| Compound | Space group | Functional | Result |
|---|---|---|---|
| cubic V3PtC | Pm-3m | r2SCAN | bulk modulus 226 GPa |
| tetragonal RhSn4 | I41/amd | PBEsol, harmonic | lowest Γ-point optical phonon frequency (PBEsol, negative if imaginary) -28 cm^-1; ω_max(Γ) (PBEsol, no NAC) 176 cm^-1; lowest phonon frequency at cell-doubling q-points (PBEsol, negative if imaginary) -11 cm^-1; PBEsol frequency of the most unstable phonon mode (negative, or 0 if no mode is unstable) -28 cm^-1; highest phonon frequency calculated with PBEsol 182 cm^-1 |
| hexagonal Th3NbIn2Sn3 | P63/mcm | r2SCAN | net spin moment 0.00 μB/atom |
| monoclinic SrHf2O4F2 | C2/c | r2SCAN | E_form -3.86 eV atom⁻¹ |